{"compound": "VCoAs", "space_group": "Pnma, no. 62", "method": "r2SCAN meta-GGA", "main component Vzz of the EFG tensor at V [×10²¹ V/m²]": 1.75, "quadrupole asymmetry parameter for vanadium": 0.77, "V quadrupolar coupling constant CQ (absolute value) [MHz]": 2.20, "highest V NQR frequency [MHz]": 0.443, "main component Vzz of the EFG tensor at Co [×10²¹ V/m²]": 0.86, "quadrupole asymmetry parameter for cobalt": 0.87}
{"compound": "Sc3AgGa", "space_group": "Cmcm, no. 63", "method": "r2SCAN meta-GGA", "main component Vzz of the EFG tensor at Ag [×10²¹ V/m²]": -3.15, "quadrupole asymmetry parameter for silver": 0.03, "main component Vzz of the EFG tensor at Ga [×10²¹ V/m²]": -0.20, "quadrupole asymmetry parameter for gallium": 0.73, "Ga quadrupolar coupling constant CQ (absolute value) [MHz]": 0.838, "highest Ga NQR frequency [MHz]": 0.455}